- amorphous InZnO_x (In/Zn = 2/1), O atom (bonded to 4 In; to 3 In without the defect; 3.36 Å from the defect) at interstitial H (charge -1; as a hydroxyl; nearest metals In at 2.5 Å, Zn at 2.6 Å, In at 2.7 Å, In at 2.9 Å and In at 2.9 Å): r²SCAN (remark: not checked against measurements; a learned potential made the glass; it may ionize in a larger cell; metals trap two of the electrons, and in HSE06 such forms are almost never as stable as charge +1; includes a lasting rearrangement of the glass; without the cell's charged background, about 0.2 eV higher per unit of positive charge; with the core hole its sign may differ) ΔEB(O 1s, initial state) with respect to the pristine-film O average -0.15 eV, initial-state O 1s core-level shift (CLS) from the same atom's binding energy in the pristine structure -0.25 eV
- amorphous Al2O3 with 7.2×10¹⁴ OH/cm², HfCl4 adsorbed on a full inhibitor layer of butylphosphonic acid (bound by BuPO3H2 + OH* → PC4H10O3* + H2O; 5.4 per nm²), 1.11 nm² supercell: optB88-vdW//r2SCAN+rVV10 (remark: not checked against measurements; one patch of a glass that a learned potential made; the reference layer relaxed to a lower form; the slab has a lower form) molecular E_ads, negative for exothermic adsorption -0.56 eV
- oxygen vacancy near the a-Al2O3/a-InGaZnO4 interface, 2.0 Å into the amorphous Al2O3 from interface 2, total charge +2, reaction: H in the O vacancy + H on a nearby anion → the vacancy + H2: HISS (remark: one path at one site in one model; may include a change elsewhere in the stack; not checked against measurements) backward barrier 0.84 eV
- F/W(110) with 7.1 F atoms nm⁻² adsorbed on the originally clean surface, removal of one surface atom as W(g), 0.85 nm² surface cell: r2SCAN+rVV10 (remark: not checked against measurements; an upper bound) lowest removal energy found among the sites, with any ligands supplied by the surface 8.56 eV
- Si, H-H pair (H(i)–H(i)), ground-state configuration in each charge state: DD-r2SCAN algebraically smallest eigenvalue of Pij, the elastic dipole tensor, in the 0 charge state (positive if the crystal expands) 2.8 eV, middle principal value of the elastic dipole tensor Pij at q = 0 (positive = expands the crystal) 3.3 eV, maximum eigenvalue of the elastic dipole tensor Pij for q = 0 (positive = expansive) 3.3 eV
- amorphous InGaO_x (In/Ga = 1/5), O atom (bonded to 2 In and 1 Ga; 3.62 Å from the defect) at interstitial H (charge +1; as a hydroxyl; nearest metals Ga at 2.4 Å, Ga at 2.5 Å, In at 2.7 Å, Ga at 2.8 Å and Ga at 3.0 Å): r²SCAN (remark: such values missed their lab check; a learned potential made the glass) nuclear quadrupole coupling constant C_Q of ¹⁷O 5.91 MHz, EFG asymmetry parameter η 0.51
- clean (110) facet of Mo, reaction C4H10O3P* → C4H10O2P* + O* at a full inhibitor layer of butylphosphonic acid (bound by BuPO3H2 → PC4H10O3* + ½ H2; 5.9 per nm²), 1.54 nm² supercell: rev-vdW-DF2//r2SCAN+rVV10 (remark: r2SCAN+rVV10 missed its lab check on layers' densities and losses; a structure isn't fully relaxed; other bonds change too) activation barrier 1.44 eV
- clean (001) surface of germanium with 2×1 periodicity, reaction GeH4(g) → GeH3* + H* (dissociative adsorption; GeH3 goes to the Ge atom and H to the Si atom) at the two atoms of one dimer (bare Ge and bare Si), 2.56 nm² surface cell: r2SCAN+rVV10 interatomic distance of the newly created Ge-Ge bond in the reaction product 2.43 Å, length of the newly formed H-Si bond in the product 1.49 Å
- substitutional Al on Cu sites at the (101)[010] symmetric tilt grain boundary of θ-phase CuAl2, one antisite atom per 0.92 nm²: r²SCAN (remark: not checked against measurements; a lower structure of the clean boundary exists) Rice-Wang strengthening energy per antisite atom (positive = strengthening, negative = embrittling), antisite atom at its most stable site on either fracture surface -0.62 eV, ΔW_sep per area (antisite at its most stable site on either fracture surface) -0.11 J m-2, free-surface segregation energy of an antisite atom in CuAl2, segregated to its energetically preferred site on either fracture surface (negative if bound) -0.64 eV
- NF2Cl → NF2 + Cl (gas phase): ωB97M-V//ωB97X-D3(BJ) (remark: not checked against measurements) bond dissociation energy (BDE) at 0 K 1.50 eV
- the reaction Si(CH3)3(OC(CH3)(CHC(CH3)(O)))* → acac* + Si(CH3)3* on Ru(0001), acac: acetylacetonate: harmonic transition-state theory on r2SCAN+rVV10//rev-vdW-DF2 (remark: the same calculation in rev-vdW-DF2 missed its lab check on barriers) log10 kf(200 °C) in s⁻¹ 2.3, log10 kf(300 °C) in s⁻¹ 3.9, log10 kf(400 °C) in s⁻¹ 5.1, log₁₀(k_−1/s⁻¹), reverse step, per site with θ = 1 for each reacting adsorbate, T = 300 °C 2.2, log10 of the reactive sticking probability at 300 °C 0.0
- OH/NH-terminated β-Si3N4(0001) (6.0 OH/nm², 6.0 NH/nm²), etch step (*N)2(*NH)Si(OH) + HF(g) → (*N)(*NH)SiF(OH) + *NH (HF breaking the Si-N back bond (to *N)), 1.50 nm² surface cell: transition-state theory on rev-vdW-DF2//r2SCAN+rVV10 (remark: r2SCAN+rVV10 missed its lab check on barriers; the surface is metastable, as it has a lower form) log10(r/s⁻¹) for barrier crossing per vacant site from the gas at 1 Torr and 25 °C -10.1, log10(r/s⁻¹) for barrier crossing per vacant site from the gas at 1 Torr and 250 °C -4.8, log10(r/s⁻¹) for barrier crossing per vacant site from the gas at 1 Torr and 600 °C -2.0, base-10 logarithm of the first-order rate constant in s⁻¹ for reaction of the adsorbed reactant at 25 °C -7.5, base-10 logarithm of the first-order rate constant in s⁻¹ for reaction of the adsorbed reactant at 250 °C 0.8, base-10 logarithm of the first-order rate constant in s⁻¹ for reaction of the adsorbed reactant at 600 °C 5.2
- amorphous TiO2 with 4.1×10¹⁴ OH/cm², reaction C2H3O2* + H2O → AcOH + OH* at a full inhibitor layer of acetic acid (bound by AcOH + OH* → C2H3O2* + H2O; 4.1 per nm²), 1.46 nm² supercell: HSE06-D3(BJ)//r2SCAN+rVV10 (remark: r2SCAN+rVV10 missed its lab check on layers' densities and losses; includes a rearrangement of the surface; one patch of a glass that a learned potential made) Ea from the adsorbed state 0.02 eV
- dipolar dissociation (DD) channel e⁻ + Zr(OH)2 → [OH]⁻ + [Zr(OH)]⁺ + e⁻ (gas phase): B2GP-PLYP-D3(BJ)//ωB97X-D3(BJ) (remark: not checked against measurements; a ground state's spin is unsure) thermochemical reaction threshold ΔE(0 K) 9.86 eV
- amorphous mixed oxide of indium, gallium and zinc in the atomic proportions 5:1:6, In atom (bonded to 6 O at 2.13 to 2.36 Å), non-defective cell, melt-quench realization 4: HSE06 on r2SCAN geometries (remark: such values missed their lab check, which had only other elements; a learned potential made the glass) ¹¹⁵In C_Q 225 MHz
- wurtzite ZnO with Li on 8.33% of the cation sites and Sc on 8.33% of the cation sites, stress-free, one quasi-random Zn40Li4Sc4O48 cell: r2SCAN+rVV10 (remark: not checked against measurements) thickness-mode electromechanical coupling coefficient kt² 11.4 %
- isolated Sr⁰–W⁰ atom pair, lowest state found, V(r)/(Z_1Z_2e²/4πε_0r): scalar-relativistic r2SCAN (remark: not checked against measurements) screening function of the repulsive pair potential at 0.8 Å 0.0116, screening function of the repulsive pair potential at 0.9 Å 0.00805, screening function of the repulsive pair potential at 1 Å 0.00561
- CH2CH(ads) → CH2(ads) + CH(ads) on hexagonal MoSi2(10-11) (Si termination): r2SCAN+rVV10//rev-vdW-DF2 (remark: not checked against measurements) energy change of the surface reaction, each species adsorbed on its own -0.29 eV
- [Ta(C4H5NO4)(OH)3](aq), octahedral, singlet, ligand bound by 1 amine N and 2 carboxyl O; ligand, in any protonation state: L-aspartate: B3LYP-D4/C-PCM with 12 explicit outer waters mean length of the Ta–O bonds to the ligand's carboxyl donors 2.087 Å, mean coordination bond length ⟨Ta–N(amine)⟩ 2.287 Å, average Ta–O distance to the hydroxo ligands 1.911 Å, number of H-bonds donated by the solute to the outer waters 5, H-bond count with outer waters (solute as acceptor) 5
- single missing O atom in a stack of monoclinic HfO2(010) between two TiN(001) electrodes with 3.7 further O atoms per nm², distance to the outermost electrode plane 4.3 Å, interface 1, in HfO2 (monoclinic), coordination 4 Hf, sheet density 9.4×10¹³ cm⁻²: LAK (remark: one site in one model) defect-to-electrode electron transfer (Bader charge analysis) 1.03
- a Si dangling bond (backed by one Ge, one O and one Si) near the interface of HfO2/SiO2 on Si0.75Ge0.25(001) strained to Si, 0.6 Å into the Si0.75Ge0.25 from interface 1, the upper (001) face of Si0.75Ge0.25 against SiO2, total charge 0, reaction: Si-H → bare Si + H in a nearby bond: r²SCAN (remark: one path at one site in one model; the same calculation in HSE06 missed its lab check) forward activation energy 3.12 eV, backward barrier 0.83 eV, energy of reaction (final minus initial state) 2.29 eV
- bare Cu(111), reaction C6H9* + H2O → hexyne + OH* at a full inhibitor layer of 3-hexyne (bound by hexyne → C6H9* + ½ H2; 2.7 per nm²), 1.48 nm² cell, gas at 10 Pa: transition-state theory on r2SCAN+rVV10 (remark: this method missed its lab check on layers' densities and losses) Arrhenius activation energy for product desorption into the gas phase at 250 °C 1.68 eV, log10 of the pre-exponential factor for product desorption in s⁻¹ at 250 °C 19.5, log10 of the rate coefficient for desorption of the gaseous product in s⁻¹ at 250 °C 3.3
- Ge, Rh at a substitutional site, spin state with total moment 1 μB for defect charge 0 and 0 μB for defect charge -1: DD-r2SCAN (remark: such values missed their lab check) structural relaxation energy of the q = 0 state from the atomic positions of the q = -1 state 0.16 eV, SHR in charge state 0, from the geometry of charge state -1 19, effective phonon energy ħΩ in charge state 0, along the 0/-1 configuration coordinate 9 meV, structural relaxation energy of the q = -1 state from the atomic positions of the q = 0 state 0.16 eV, SHR in charge state -1, from the geometry of charge state 0 14, effective phonon energy ħΩ in charge state -1, along the 0/-1 configuration coordinate 11 meV
- fluorinated β-Ga2O3(010), with 11.6 F per nm², ligand transfer F* + Al(CH3)3 → CH3* + AlF(CH3)2, which hands CH3 to a top Ga atom (originally bonded to 3 F and 2 O), 1.37 nm² cell: ωB97M-V//r2SCAN+rVV10 (remark: not checked against measurements; the surface is metastable, as it has a lower form) energy change of reaction, separated reactants to products after desorption -1.11 eV, ΔE from separated reactants to adsorbed products, prior to desorption -2.85 eV, E_des(product) 1.73 eV